Computed values

Formula  Space group  Case  Theory  Result
HgCdOSe  Pca21  -  r²SCAN  field gradient Vzz (Hg) -21.4 ×10²¹ V/m²; field gradient's asymmetry (Hg) 0.17; quadrupole coupling size (Hg) 200 MHz; highest NQR line (Hg) 101 MHz
3R-calcium disilicide  R3̄m  -  HSE06+SOC  undoped conductivity over relaxation time (a, 300 K) 55 ×10¹⁸ per Ω m s; undoped conductivity over relaxation time (a, 600 K) 58 ×10¹⁸ per Ω m s; undoped conductivity over relaxation time (a, 900 K) 62 ×10¹⁸ per Ω m s; undoped conductivity over relaxation time (c, 300 K) 130 ×10¹⁸ per Ω m s; undoped conductivity over relaxation time (c, 600 K) 140 ×10¹⁸ per Ω m s; undoped conductivity over relaxation time (c, 900 K) 140 ×10¹⁸ per Ω m s
FeCrY₂  R3m  -  r²SCAN+SOC  orbital moments (spins along c, Cr) -0.017 μB; orbital moments (spins along a, Cr) -0.018 μB; orbital moments (spins along a, Fe) 0.049 μB
SnAg₂Te₂Se  Cmc2₁  -  r²SCAN+rVV10  rms displacement along one axis at 0 K (Ag) 0.057 Å; rms displacement along one axis at 0 K (Sn) 0.043 Å; rms displacement along one axis at 0 K (Te) 0.046 Å; rms displacement along one axis at 0 K (Se) 0.048 Å
FeCo₃MgO₈  C2/m  -  r²SCAN+U shifted to the HSE06 gap  calculated onset above band gap 0.07 eV; efficiency of an ideal solar cell 0.5 μm thick by direct absorption 10.6 %
ZnFeV  I4mm  -  r²SCAN+SOC  magnetic anisotropy constant 0.24 MJ/m³; magnetic anisotropy energy 0.029 meV per magnetic atom
Ca2B2O5  P212121  electrons  HSE06+SOC  highest power factor over relaxation time (300 K) 3.1 ×10¹⁰ W/(m K² s); highest power factor over relaxation time (600 K) 8.6 ×10¹⁰ W/(m K² s); highest power factor over relaxation time (900 K) 15 ×10¹⁰ W/(m K² s)
Ca2Au2Al  C2/c  197Au Mössbauer spectrum  r²SCAN  quadrupole splitting (Au) 2.84 mm/s; field gradient Vzz (Au) 26.8 ×10²¹ V/m²; field gradient's asymmetry (Au) 0.03